Relaxed structures from a DFT study of CHOH adsorbed on Ru(10-15) precovered with 2.4 Me-amd per nm²

They can include metastable forms and reference structures, such as a clean host or a free molecule. Learned potentials proposed many of the starting structures, and made any amorphous part.

A slab (C17H38N8ORu100), relaxed in rev-vdW-DF2 with the first 50 atoms held:
164
Lattice="14.2115 0 0 -6.4626 11.9131 0 0 0 25" pbc="T T F"
Ru 7.378 0.919 6
Ru 6.086 3.301 6
Ru 4.793 5.684 6
Ru 3.501 8.067 6
Ru 2.208 10.449 6
Ru 0.273 0.148 6.134
Ru -1.02 2.53 6.134
Ru -2.312 4.913 6.134
Ru -3.605 7.296 6.134
Ru -4.897 9.678 6.134
Ru 4.793 1.058 6.803
Ru 3.501 3.441 6.803
Ru 2.208 5.824 6.803
Ru 0.916 8.206 6.803
Ru -0.377 10.589 6.803
Ru 11.899 0.287 6.937
Ru 10.607 2.67 6.937
Ru 9.314 5.053 6.937
Ru 8.022 7.435 6.937
Ru 6.729 9.818 6.937
Ru 2.208 1.198 7.607
Ru 0.916 3.581 7.607
Ru -0.377 5.963 7.607
Ru -1.669 8.346 7.607
Ru -2.962 10.729 7.607
Ru 9.314 0.427 7.741
Ru 8.022 2.81 7.741
Ru 6.729 5.192 7.741
Ru 5.437 7.575 7.741
Ru 4.144 9.957 7.741
Ru -0.377 1.338 8.411
Ru -1.669 3.72 8.411
Ru -2.962 6.103 8.411
Ru -4.254 8.485 8.411
Ru -5.547 10.868 8.411
Ru 6.729 0.567 8.544
Ru 5.437 2.949 8.544
Ru 4.144 5.332 8.544
Ru 2.852 7.714 8.544
Ru 1.559 10.097 8.544
Ru 11.25 1.477 9.214
Ru 9.957 3.86 9.214
Ru 8.665 6.242 9.214
Ru 7.372 8.625 9.214
Ru 6.08 11.008 9.214
Ru 4.144 0.706 9.348
Ru 2.852 3.089 9.348
Ru 1.559 5.471 9.348
Ru 0.267 7.854 9.348
Ru -1.026 10.237 9.348
Ru 8.676 1.622 10.015
Ru 7.375 4.005 10.026
Ru 6.087 6.38 10.023
Ru 4.793 8.767 10.008
Ru 3.511 11.161 10.021
Ru 1.56 0.85 10.11
Ru 0.267 3.227 10.107
Ru -1.021 5.61 10.104
Ru -2.31 8 10.115
Ru -3.612 10.383 10.101
Ru 6.095 1.757 10.775
Ru 4.784 4.136 10.806
Ru 3.503 6.533 10.775
Ru 2.201 8.917 10.795
Ru 0.92 11.28 10.793
Ru 11.897 3.364 10.941
Ru 10.59 5.744 10.925
Ru 9.296 8.13 10.942
Ru 8.018 10.511 10.936
Ru 13.185 0.977 10.95
Ru 3.47 1.898 11.616
Ru 2.188 4.264 11.612
Ru 0.874 6.669 11.634
Ru -0.397 9.037 11.617
Ru -1.697 11.396 11.639
Ru 10.593 1.13 11.745
Ru 9.307 3.496 11.727
Ru 8.004 5.885 11.721
Ru 6.714 8.274 11.718
Ru 5.414 10.633 11.721
Ru 0.901 2.023 12.322
Ru -0.392 4.42 12.31
Ru -1.705 6.809 12.317
Ru -2.992 9.175 12.327
Ru -4.299 11.575 12.328
Ru 7.991 1.206 12.473
Ru 4.08 8.41 12.473
Ru 2.84 10.793 12.468
Ru 6.702 3.61 12.559
Ru 5.397 6.018 12.558
Ru 11.331 4.602 13.11
Ru 10.009 6.976 13.076
Ru 7.402 11.693 13.123
Ru 5.464 1.333 13.215
Ru 12.633 2.272 13.162
Ru 2.818 6.228 13.209
Ru 8.776 9.421 13.152
Ru 4.125 3.774 13.333
Ru 1.638 8.509 13.296
Ru 0.267 11.018 13.295
H 7.572 6.847 14.52
H -0.999 8.684 14.546
H 8.742 4.681 14.579
H 11.412 0.186 14.731
N 7.017 3.531 14.671
N 5.585 6.237 14.679
C 0.682 9.618 14.739
N 4.96 2.482 14.91
N 3.519 5.225 14.913
N 6.751 11.052 14.965
H 0.417 1.511 15.185
H 3.047 1.708 15.214
N -1.263 2.762 15.179
H 9.012 3.054 15.218
C 8.307 3.907 15.223
H 1.689 4.268 15.178
N 11.524 4.6 15.158
H 10.301 6.307 15.185
C 6.738 6.926 15.233
N 8.57 9.636 15.194
H 6.524 8 15.348
O -0.434 8.991 15.302
C 6.194 2.836 15.431
C 4.589 5.909 15.466
H -3.734 8.847 15.488
H 4.77 10.534 15.542
C 5.423 11.423 15.454
H 1.328 9.975 15.564
C 7.512 10.257 15.732
C 3.981 1.813 15.782
C -1.87 3.77 15.821
C 2.398 4.846 15.786
C -0.185 2.081 15.904
C 10.972 5.743 15.87
H 4.312 0.8 16.069
C -4.635 9.052 16.08
H 1.867 5.732 16.175
H -2.46 6.449 16.207
H 7.06 6.502 16.2
H 8.219 4.3 16.252
H 11.923 0.024 16.433
H 0.479 2.794 16.421
H 9.239 8.098 16.528
H 2.725 4.223 16.637
H -0.57 1.366 16.653
H 3.781 2.398 16.697
H 10.343 5.455 16.734
H 7.62 2.075 16.845
C 6.577 2.42 16.826
C 4.53 6.256 16.929
H -4.355 9.741 16.896
H 5.941 1.613 17.2
H 3.571 6.746 17.154
H 5.336 6.931 17.227
C 7.142 10.058 17.183
C -1.593 4.012 17.288
H 6.093 9.735 17.264
H -0.755 4.721 17.412
H 6.5 3.27 17.527
H 4.583 5.349 17.555
H 7.769 9.306 17.67
H 7.229 11.001 17.749
H -1.329 3.086 17.81
H 11.749 4.45 17.791

A slab (C17H38N8ORu100), relaxed in rev-vdW-DF2 with the first 50 atoms held:
164
Lattice="14.2115 0 0 -6.4626 11.9131 0 0 0 25" pbc="T T F"
Ru 7.378 0.919 6
Ru 6.086 3.301 6
Ru 4.793 5.684 6
Ru 3.501 8.067 6
Ru 2.208 10.449 6
Ru 0.273 0.148 6.134
Ru -1.02 2.53 6.134
Ru -2.312 4.913 6.134
Ru -3.605 7.296 6.134
Ru -4.897 9.678 6.134
Ru 4.793 1.058 6.803
Ru 3.501 3.441 6.803
Ru 2.208 5.824 6.803
Ru 0.916 8.206 6.803
Ru -0.377 10.589 6.803
Ru 11.899 0.287 6.937
Ru 10.607 2.67 6.937
Ru 9.314 5.053 6.937
Ru 8.022 7.435 6.937
Ru 6.729 9.818 6.937
Ru 2.208 1.198 7.607
Ru 0.916 3.581 7.607
Ru -0.377 5.963 7.607
Ru -1.669 8.346 7.607
Ru -2.962 10.729 7.607
Ru 9.314 0.427 7.741
Ru 8.022 2.81 7.741
Ru 6.729 5.192 7.741
Ru 5.437 7.575 7.741
Ru 4.144 9.957 7.741
Ru -0.377 1.338 8.411
Ru -1.669 3.72 8.411
Ru -2.962 6.103 8.411
Ru -4.254 8.485 8.411
Ru -5.547 10.868 8.411
Ru 6.729 0.567 8.544
Ru 5.437 2.949 8.544
Ru 4.144 5.332 8.544
Ru 2.852 7.714 8.544
Ru 1.559 10.097 8.544
Ru 11.25 1.477 9.214
Ru 9.957 3.86 9.214
Ru 8.665 6.242 9.214
Ru 7.372 8.625 9.214
Ru 6.08 11.008 9.214
Ru 4.144 0.706 9.348
Ru 2.852 3.089 9.348
Ru 1.559 5.471 9.348
Ru 0.267 7.854 9.348
Ru -1.026 10.237 9.348
Ru 8.676 1.622 10.015
Ru 7.376 4.005 10.026
Ru 6.087 6.38 10.023
Ru 4.793 8.767 10.008
Ru 3.511 11.161 10.021
Ru 1.559 0.85 10.11
Ru 0.267 3.227 10.107
Ru -1.021 5.61 10.105
Ru -2.31 8 10.115
Ru -3.613 10.383 10.101
Ru 6.095 1.757 10.775
Ru 4.783 4.135 10.805
Ru 3.502 6.532 10.775
Ru 2.201 8.918 10.794
Ru 0.919 11.281 10.793
Ru 11.897 3.364 10.941
Ru 10.59 5.744 10.925
Ru 9.296 8.13 10.941
Ru 8.018 10.51 10.936
Ru 13.185 0.977 10.95
Ru 3.47 1.896 11.616
Ru 2.189 4.263 11.612
Ru 0.875 6.667 11.636
Ru -0.397 9.037 11.617
Ru -1.696 11.394 11.637
Ru 10.593 1.13 11.745
Ru 9.306 3.495 11.73
Ru 8.003 5.885 11.721
Ru 6.714 8.274 11.717
Ru 5.414 10.633 11.722
Ru 0.901 2.022 12.323
Ru -0.392 4.42 12.311
Ru -1.705 6.808 12.318
Ru -2.992 9.174 12.326
Ru -4.299 11.575 12.328
Ru 7.99 1.208 12.475
Ru 4.078 8.413 12.471
Ru 2.84 10.793 12.468
Ru 6.7 3.611 12.559
Ru 5.396 6.019 12.556
Ru 11.329 4.601 13.11
Ru 10.009 6.976 13.076
Ru 7.402 11.691 13.124
Ru 5.463 1.334 13.212
Ru 12.633 2.271 13.162
Ru 2.816 6.23 13.213
Ru 8.779 9.421 13.152
Ru 4.124 3.777 13.332
Ru 1.636 8.51 13.296
Ru 0.266 11.019 13.295
H -1.002 8.686 14.545
H 8.65 4.817 14.571
H 7.522 6.979 14.568
H 11.416 0.169 14.738
N 7.001 3.562 14.674
N 5.564 6.266 14.669
C 0.68 9.618 14.739
N 4.967 2.476 14.908
N 3.519 5.21 14.914
N 6.762 11.048 14.97
H 0.419 1.518 15.189
H 3.071 1.658 15.214
N -1.268 2.76 15.18
C 8.252 4.042 15.238
H 1.747 4.156 15.183
N 11.521 4.599 15.158
H 10.318 6.321 15.182
C 6.643 7.063 15.222
H 6.36 8.129 15.232
N 8.591 9.643 15.197
H 9.012 3.238 15.278
O -0.438 8.994 15.301
C 6.181 2.877 15.442
C 4.551 5.962 15.449
H -3.706 8.87 15.482
C 5.434 11.414 15.464
H 1.326 9.974 15.564
H 4.786 10.522 15.559
C 7.534 10.263 15.738
C 4.001 1.791 15.783
C -1.878 3.765 15.822
C 2.408 4.796 15.782
C -0.191 2.08 15.908
C 10.972 5.743 15.871
H 4.357 0.789 16.079
H 1.815 5.66 16.128
C -4.604 9.073 16.079
H 8.114 4.473 16.246
H -2.455 6.438 16.222
H 6.922 6.747 16.244
H 11.934 0.021 16.438
H 0.464 2.793 16.435
H 9.28 8.12 16.536
H -0.577 1.357 16.649
H 3.785 2.377 16.693
H 2.759 4.224 16.659
H 10.33 5.456 16.725
C 6.516 2.512 16.863
C 4.49 6.429 16.88
H 4.804 7.48 16.949
H -4.322 9.77 16.888
H 7.6 2.454 17.011
H 6.084 1.539 17.123
C 7.182 10.078 17.196
C -1.616 3.997 17.293
H 3.482 6.344 17.295
H 6.128 9.781 17.295
H -0.781 4.707 17.431
H 5.174 5.843 17.517
H 6.113 3.257 17.572
H 7.798 9.312 17.675
H -1.355 3.068 17.811
H 11.72 4.429 17.791
H 7.302 11.021 17.756

A slab (C17H38N8ORu100), relaxed in rev-vdW-DF2 with the first 50 atoms held:
164
Lattice="14.2115 0 0 -6.4626 11.9131 0 0 0 25" pbc="T T F"
Ru 7.378 0.919 6
Ru 6.086 3.301 6
Ru 4.793 5.684 6
Ru 3.501 8.067 6
Ru 2.208 10.449 6
Ru 0.273 0.148 6.134
Ru -1.02 2.53 6.134
Ru -2.312 4.913 6.134
Ru -3.605 7.296 6.134
Ru -4.897 9.678 6.134
Ru 4.793 1.058 6.803
Ru 3.501 3.441 6.803
Ru 2.208 5.824 6.803
Ru 0.916 8.206 6.803
Ru -0.377 10.589 6.803
Ru 11.899 0.287 6.937
Ru 10.607 2.67 6.937
Ru 9.314 5.053 6.937
Ru 8.022 7.435 6.937
Ru 6.729 9.818 6.937
Ru 2.208 1.198 7.607
Ru 0.916 3.581 7.607
Ru -0.377 5.963 7.607
Ru -1.669 8.346 7.607
Ru -2.962 10.729 7.607
Ru 9.314 0.427 7.741
Ru 8.022 2.81 7.741
Ru 6.729 5.192 7.741
Ru 5.437 7.575 7.741
Ru 4.144 9.957 7.741
Ru -0.377 1.338 8.411
Ru -1.669 3.72 8.411
Ru -2.962 6.103 8.411
Ru -4.254 8.485 8.411
Ru -5.547 10.868 8.411
Ru 6.729 0.567 8.544
Ru 5.437 2.949 8.544
Ru 4.144 5.332 8.544
Ru 2.852 7.714 8.544
Ru 1.559 10.097 8.544
Ru 11.25 1.477 9.214
Ru 9.957 3.86 9.214
Ru 8.665 6.242 9.214
Ru 7.372 8.625 9.214
Ru 6.08 11.008 9.214
Ru 4.144 0.706 9.348
Ru 2.852 3.089 9.348
Ru 1.559 5.471 9.348
Ru 0.267 7.854 9.348
Ru -1.026 10.237 9.348
Ru 8.672 1.625 10.023
Ru 7.374 4.005 10.013
Ru 6.089 6.386 10.011
Ru 4.791 8.768 10.025
Ru 3.493 11.146 10.018
Ru 1.568 0.858 10.125
Ru 0.283 3.221 10.117
Ru -1.016 5.626 10.123
Ru -2.309 8.005 10.143
Ru -3.591 10.37 10.128
Ru 6.078 1.762 10.761
Ru 4.787 4.146 10.782
Ru 3.5 6.529 10.769
Ru 2.197 8.904 10.763
Ru 0.906 11.288 10.781
Ru 13.168 0.974 10.939
Ru 11.88 3.357 10.948
Ru 10.595 5.728 10.909
Ru 9.295 8.15 10.946
Ru 7.99 10.511 10.957
Ru 3.484 1.89 11.649
Ru 0.895 6.659 11.646
Ru -1.676 11.411 11.648
Ru 10.58 1.115 11.721
Ru 9.288 3.507 11.724
Ru 2.184 4.272 11.651
Ru 8 5.877 11.732
Ru 6.7 8.269 11.728
Ru -0.391 9.047 11.653
Ru 5.406 10.655 11.726
Ru -0.394 4.41 12.317
Ru -1.702 6.773 12.342
Ru -4.303 11.596 12.311
Ru 0.858 2.005 12.36
Ru -3.026 9.154 12.419
Ru 7.964 1.262 12.462
Ru 6.669 3.623 12.473
Ru 5.373 6.012 12.47
Ru 4.052 8.387 12.478
Ru 2.801 10.742 12.465
Ru 12.581 2.282 13.14
Ru 11.367 4.555 13.125
Ru 9.954 6.908 13.098
Ru 7.429 11.729 13.142
Ru 4.195 3.819 13.21
Ru 8.691 9.357 13.172
Ru 5.452 1.41 13.271
Ru 2.885 6.179 13.294
Ru 1.558 8.524 13.29
Ru 0.324 11.006 13.291
H 9.665 2.28 14.284
H -3.556 11.642 14.314
C 11.356 3.129 14.646
N -3.724 9.529 14.554
H 7.753 6.905 14.688
N 7.4 8.97 14.805
H -0.792 8.83 14.93
H 6.059 7.32 14.968
N 6.915 11.229 15.036
O 10.199 2.519 15.092
N -3.913 7.278 15.082
C -3.48 10.867 15.107
C 7.101 7.603 15.224
N 1.08 7.944 15.195
H 2.55 10.398 15.169
N 0.819 11.582 15.238
N 5.565 1.228 15.309
N 2.797 6.388 15.34
C 6.727 9.946 15.409
H 3.763 2.26 15.508
H 9.848 5.289 15.534
C -3.693 8.517 15.483
H -2.45 10.972 15.491
H 13.411 1.311 15.647
H 11.93 3.413 15.552
H 4.482 5.18 15.557
C -0.195 8.403 15.749
H 11.815 0.553 15.835
C 2.067 11.113 15.85
C 12.901 0.377 15.925
C 6.595 0.605 15.906
C 1.828 7.104 15.927
H -4.217 11.137 15.882
H 9.233 0.033 16.026
C 10.229 6.182 16.047
H 4.981 8.882 16.021
C 4.655 2.038 16.114
C 3.702 5.623 16.193
H -0.768 7.563 16.181
H 7.25 7.464 16.313
H 5.106 2.999 16.418
H -2.985 5.934 16.452
H -0.067 9.189 16.517
C 5.695 9.6 16.459
H 3.18 4.805 16.722
H 5.132 10.479 16.785
H 1.888 10.59 16.808
H 4.205 6.259 16.946
H 9.547 6.415 16.883
C -3.462 8.84 16.935
H 13.149 0.16 16.98
H 4.316 1.501 17.02
H -2.641 9.558 17.059
H 8.032 1.469 17.232
C 7.038 0.996 17.295
H 6.144 9.12 17.343
C 1.576 6.938 17.407
H -4.365 9.304 17.368
H -3.225 7.944 17.517
H 1.172 5.934 17.622
H 6.356 1.708 17.765
H 0.873 7.682 17.791
H 7.138 0.12 17.953
H 2.515 7.032 17.97

A slab (C17H38N8ORu100), relaxed in rev-vdW-DF2 with the first 50 atoms held:
164
Lattice="14.2115 0 0 -6.4626 11.9131 0 0 0 25" pbc="T T F"
Ru 7.378 0.919 6
Ru 6.086 3.301 6
Ru 4.793 5.684 6
Ru 3.501 8.067 6
Ru 2.208 10.449 6
Ru 0.273 0.148 6.134
Ru -1.02 2.53 6.134
Ru -2.312 4.913 6.134
Ru -3.605 7.296 6.134
Ru -4.897 9.678 6.134
Ru 4.793 1.058 6.803
Ru 3.501 3.441 6.803
Ru 2.208 5.824 6.803
Ru 0.916 8.206 6.803
Ru -0.377 10.589 6.803
Ru 11.899 0.287 6.937
Ru 10.607 2.67 6.937
Ru 9.314 5.053 6.937
Ru 8.022 7.435 6.937
Ru 6.729 9.818 6.937
Ru 2.208 1.198 7.607
Ru 0.916 3.581 7.607
Ru -0.377 5.963 7.607
Ru -1.669 8.346 7.607
Ru -2.962 10.729 7.607
Ru 9.314 0.427 7.741
Ru 8.022 2.81 7.741
Ru 6.729 5.192 7.741
Ru 5.437 7.575 7.741
Ru 4.144 9.957 7.741
Ru -0.377 1.338 8.411
Ru -1.669 3.72 8.411
Ru -2.962 6.103 8.411
Ru -4.254 8.485 8.411
Ru -5.547 10.868 8.411
Ru 6.729 0.567 8.544
Ru 5.437 2.949 8.544
Ru 4.144 5.332 8.544
Ru 2.852 7.714 8.544
Ru 1.559 10.097 8.544
Ru 11.25 1.477 9.214
Ru 9.957 3.86 9.214
Ru 8.665 6.242 9.214
Ru 7.372 8.625 9.214
Ru 6.08 11.008 9.214
Ru 4.144 0.706 9.348
Ru 2.852 3.089 9.348
Ru 1.559 5.471 9.348
Ru 0.267 7.854 9.348
Ru -1.026 10.237 9.348
Ru 8.672 1.625 10.023
Ru 7.374 4.005 10.013
Ru 6.088 6.386 10.011
Ru 4.791 8.768 10.025
Ru 3.493 11.146 10.018
Ru 1.568 0.858 10.125
Ru 0.283 3.221 10.117
Ru -1.016 5.626 10.123
Ru -2.309 8.005 10.143
Ru -3.591 10.37 10.128
Ru 6.078 1.762 10.761
Ru 4.787 4.146 10.782
Ru 3.5 6.529 10.768
Ru 2.197 8.904 10.764
Ru 0.907 11.288 10.78
Ru 13.168 0.974 10.939
Ru 11.88 3.357 10.948
Ru 10.595 5.728 10.909
Ru 9.295 8.15 10.946
Ru 7.99 10.511 10.957
Ru 3.484 1.89 11.649
Ru 0.895 6.659 11.646
Ru -1.676 11.411 11.648
Ru 10.581 1.115 11.721
Ru 9.288 3.506 11.724
Ru 2.184 4.272 11.651
Ru 8 5.877 11.732
Ru 6.699 8.269 11.728
Ru -0.391 9.047 11.653
Ru 5.406 10.655 11.726
Ru -0.394 4.41 12.317
Ru -1.702 6.773 12.342
Ru -4.303 11.596 12.311
Ru 0.858 2.005 12.36
Ru -3.026 9.154 12.419
Ru 7.964 1.261 12.462
Ru 6.669 3.623 12.473
Ru 5.372 6.012 12.47
Ru 4.052 8.387 12.478
Ru 2.8 10.742 12.465
Ru 12.581 2.282 13.14
Ru 11.367 4.554 13.125
Ru 9.954 6.907 13.098
Ru 7.43 11.73 13.142
Ru 4.195 3.819 13.21
Ru 8.691 9.357 13.172
Ru 5.452 1.41 13.272
Ru 2.885 6.179 13.294
Ru 1.559 8.525 13.29
Ru 0.323 11.006 13.292
H 9.665 2.275 14.284
H -3.55 11.639 14.314
C 11.356 3.127 14.646
N -3.726 9.527 14.555
H 7.747 6.905 14.688
N 7.398 8.971 14.805
H -0.798 8.836 14.92
H 6.054 7.324 14.971
N 6.918 11.231 15.037
O 10.2 2.516 15.092
N -3.917 7.277 15.082
C -3.481 10.865 15.108
C 7.097 7.604 15.225
N 1.069 7.94 15.191
H 2.545 10.394 15.174
N 0.814 11.578 15.241
N 5.56 1.224 15.309
N 2.781 6.379 15.34
C 6.728 9.948 15.411
H 3.755 2.253 15.505
H 9.845 5.287 15.532
C -3.698 8.515 15.484
H -2.453 10.967 15.498
H 13.42 1.313 15.648
H 11.929 3.411 15.552
H 4.462 5.167 15.561
C -0.208 8.401 15.74
H 11.823 0.558 15.843
C 12.909 0.38 15.928
C 6.587 0.599 15.909
C 1.807 7.091 15.923
H -4.221 11.137 15.879
C 2.06 11.107 15.854
H 9.225 0.027 16.034
C 10.223 6.18 16.046
H 4.983 8.886 16.029
C 4.645 2.029 16.113
C 3.677 5.605 16.194
H -0.788 7.56 16.162
H 7.248 7.466 16.313
H 5.094 2.99 16.423
H -2.993 5.933 16.456
H -0.08 9.179 16.515
C 5.698 9.605 16.463
H 3.15 4.782 16.711
H 5.136 10.484 16.788
H 1.878 10.583 16.812
H 9.537 6.411 16.879
C -3.473 8.838 16.937
H 13.162 0.162 16.982
H 4.303 1.489 17.016
H 4.175 6.234 16.957
H -2.649 9.553 17.064
H 8.019 1.455 17.245
C 7.024 0.984 17.301
H 6.148 9.126 17.347
C 1.534 6.908 17.397
H -4.377 9.309 17.364
H -3.245 7.942 17.521
H 1.092 5.916 17.588
H 6.341 1.696 17.77
H 0.852 7.669 17.787
H 7.119 0.106 17.957
H 2.468 6.959 17.973
